Simulation summary

Formula  Case  Method  Remark  Integrated IR absorption intensity per cell, summed over both in-plane polarisations [km/mol]
bare Si(100), with buckled dimers (p(2×2))  band of the Hf-Cl stretch of Cl bonded to Hf (mixed with the motion of the slab's own bonds; the lower in wavenumber of 2 such; 2 modes per cell) at the reacting site before the step HfCl3* → HfCl2* + Cl* (earlier: HfCl4 dissociates at its bond to Cl), 1.2 nm² cell  PBEsol  not checked against measurements; less sure, as it couples to atoms that were held; rough, from few k-points  160